Simulation summary

Au on Si's site next to C on Si's site in diamond cubic Si (Fd-3m) (charge -1, spin 1, about C3v symmetry, nucleus: Si with 4 Si at 2.35 to 2.37 Å, 3.82 Å from the atom with the most spin, mean of 6 alike) was studied in HSE06 (remark: the isotropic part lacks core polarization), where its principal ²⁹Si hyperfine value (smallest in size) equals -9.11 MHz, its principal ²⁹Si hyperfine value (middle in size) equals -9.70 MHz and its principal ²⁹Si hyperfine value (largest in size) equals -15.2 MHz.

V_Si-Ti_Si in 4H-SiC (4H polytype, charge -2, spin 1, on the hexagonal site of Si and the quasi-cubic site of Si, about Cs symmetry, nucleus: Si with 4 C at 1.83 to 1.91 Å, 1.83 Å from the atom with the most spin, mean of 2 alike, the 2nd highest in isotropic coupling's size of 3 such) was studied in HSE06 (remark: the isotropic part lacks core polarization), where its principal ²⁹Si hyperfine value (smallest in size) equals 12.0 MHz, its principal ²⁹Si hyperfine value (middle in size) equals 12.9 MHz and its principal ²⁹Si hyperfine value (largest in size) equals 13.6 MHz.

B_Si in beta-Si3N4 (charge 0, spin 1/2, about Cs symmetry, nucleus: Si with 4 N at 1.73 to 1.76 Å, 3.25 Å from the atom with the most spin, mean of 2 alike) was studied in HSE06 (remark: the isotropic part lacks core polarization), where its principal ²⁹Si hyperfine value (smallest in size) equals 3.37 MHz, its principal ²⁹Si hyperfine value (middle in size) equals 4.86 MHz and its principal ²⁹Si hyperfine value (largest in size) equals 4.99 MHz.